Computed values

[PBEsol] C6FeMnN6Rb2 (Fm-3m), +1% [111] uniaxial strain, lateral dimensions fixed: electronic density of states near the Fermi level (within about 0.4 eV) = 0.265 states/eV per atom, electron spin polarization in an energy window around EF = -91.63 %, maximum site-projected spin moment = 0.807 μ_B, E_strain = 0.471 meV/atom, uniaxial stress σ (positive in tension) = 0.942 GPa
[PBEsol] AuC2CuHf4 (P-6m2): volume per atom = 15 Å3/atom
[PBEsol] CoCuNbNi (Pmmm): volume per atom = 12 Å3/atom
[LDA] Y4SiPTeSe (Imma), C2/m order with 50% unlike pairs (remark: doubtful: it includes the strain energy of another functional's geometry): energy relative to the P2/m ordering = 1.289 meV/atom
[GW (G0W0 from PBEsol)] C10H16N2O2 (P-1), at 1.5 GPa: calculated minimum vertical band gap = 5.097 eV
[r²SCAN] Mo5Ti2 (I4/mmm): ρ = 8.734 g cm⁻³, mean nearest-neighbour distance = 2.706 Å, lattice constant a = 3.139 Å, c lattice constant = 22.21 Å, average distance from the Ti site to its 8 nearest neighbors = 2.754 Å
[EAM (force field)] CoCu4Ti7 (Cmm2) (remark: without LO-TO splitting): highest-frequency Γ mode without LO–TO splitting = 343 cm⁻¹
[r²SCAN] brannerite-type zinc metavanadate (C2/m), uniaxial strain ε = +1% along [001]: longest O bond length in the first coordination shell = 1.841 Å, mean transverse normal strain = -0.099 %